Nb3B2 in P4/mbm, +2.4% biaxial strain in the (001) plane, other dimensions held / r²SCAN / DOS within ~0.2 eV of E_F 0.268 states/eV per atom / ΔE vs. the undeformed cell 26.38 meV per atom / mean in-plane stress σ_∥ (positive = tensile) 13.39 GPa
VTe2 in R3m / LDA (VWN) (remark: doubtful: differences from other cells or methods may come from unequal k-meshes, smearings or other settings) / DOS within ~0.2 eV of E_F 0.758 states/eV per atom / spin polarization P close to the Fermi level -23.34 % / highest spin magnetic moment among all atomic sites 0.619 μ_B
monoclinic V2Au in #12, biaxially strained by -0.5% in the (100) plane / GGA-PBEsol / DOS within ~0.2 eV of E_F 0.985 states/eV per atom / ΔE vs. the undeformed cell 0.580 meV per atom / mean in-plane stress σ_∥ (positive = tensile) -1.211 GPa
WTe3 in Cmcm, +5.4% shear strain between [001] and [100] / BEEF-vdW / DOS within ~0.2 eV of E_F 0.409 states/eV per atom / ΔE vs. the undeformed cell 12.87 meV per atom / τ_shear 2.801 GPa
orthorhombic TiNbRu2Co2 in #44, biaxially strained by +0.75% in the (010) plane / GGA-PBEsol / DOS within ~0.2 eV of E_F 1.225 states/eV per atom / ΔE vs. the undeformed cell 1.844 meV per atom / mean in-plane stress σ_∥ (positive = tensile) 2.925 GPa
cubic Au6BBi2 in #225 / GGA-PBEsol (remark: doubtful) / DOS within ~0.2 eV of E_F 0.378 states/eV per atom
hexagonal NdCuPb in #194 / GGA-PBEsol (remark: not the ground state; doubtful) / DOS within ~0.2 eV of E_F 3.171 states/eV per atom
cubic Ca2Pt in #225 / r²SCAN / DOS within ~0.2 eV of E_F 0.233 states/eV per atom / Fermi velocity averaged over the Fermi surface 4.837 10⁵ m/s
tetragonal La2Cr2CSi2 in #139, at 6 GPa / r2SCAN+rVV10 / DOS within ~0.2 eV of E_F 0.781 states/eV per atom
YAl2BP4 in Imm2 / GGA-PBEsol / DOS within ~0.2 eV of E_F 0.310 states/eV per atom
UCuP2 in P4/nmm / PBEsol+SOC / DOS within ~0.2 eV of E_F 1.376 states/eV per atom / highest spin magnetic moment among all atomic sites 1.491 μ_B / max. abs. orbital moment on a single atom 1.734 μ_B
PbSnSe3 in Amm2 / r²SCAN (remark: doubtful: the cells may differ in a second way, such as a distortion that only some of them made, so their differences needn't come from the stated change) / DOS within ~0.2 eV of E_F 0.181 states/eV per atom
monoclinic Hf4InGa in #12, constrained to the Ti4InGa lattice / GGA-PBEsol / DOS within ~0.2 eV of E_F 0.554 states/eV per atom
A15 Nb3Pt in Pm-3n, -1% biaxial strain in the (110) plane / r2SCAN+SOC / DOS within ~0.2 eV of E_F 1.212 states/eV per atom / ΔE vs. the undeformed cell 3.699 meV per atom / mean in-plane stress σ_∥ (positive = tensile) -3.573 GPa
orthorhombic Hf3ZrC3N in #38 / LAK / DOS within ~0.2 eV of E_F 0.149 states/eV per atom
Mg2Ni2Si3 in C2/m, at 4 GPa / r²SCAN / DOS within ~0.2 eV of E_F 0.272 states/eV per atom
layered perovskite Sr2MoO4 in I4/mmm, +2.4% shear strain between [110] and [001] / r2SCAN+rVV10 / DOS within ~0.2 eV of E_F 0.337 states/eV per atom
tetragonal UAsSe in #129 / GGA-PBEsol / DOS within ~0.2 eV of E_F 1.927 states/eV per atom / spin polarization P close to the Fermi level 81.72 % / Voigt–Reuss–Hill shear modulus 51.51 GPa / isotropic Young's modulus in the Voigt–Reuss–Hill (VRH) scheme 131.6 GPa / elastic tensor component C11 159.5 GPa / elastic tensor component C12 114.2 GPa
rhombohedral IrRu3Ge4 in #146 / LDA / DOS within ~0.2 eV of E_F 0.708 states/eV per atom
tetragonal MoNi2Ga in #123 / LAK / DOS within ~0.2 eV of E_F 0.768 states/eV per atom / Fermi velocity averaged over the Fermi surface 3.865 10⁵ m/s
tetragonal Mo2Si in #140 / r2SCAN+rVV10 / DOS within ~0.2 eV of E_F 0.698 states/eV per atom
monoclinic Ca2Cd3Cu2 in #12, biaxially strained by +1.6% in the (001) plane / GGA-PBEsol / DOS within ~0.2 eV of E_F 0.472 states/eV per atom / ΔE vs. the undeformed cell 2.362 meV per atom / mean in-plane stress σ_∥ (positive = tensile) 1.110 GPa
In2AgAu3Sn3 in P3m1, +2.25% shear strain between [11-20] and [0001] / GGA-PBEsol (remark: doubtful) / DOS within ~0.2 eV of E_F 0.299 states/eV per atom
tetragonal Ta2In in #139 / MS-B86bl / DOS within ~0.2 eV of E_F 0.664 states/eV per atom / Fermi velocity averaged over the Fermi surface 4.186 10⁵ m/s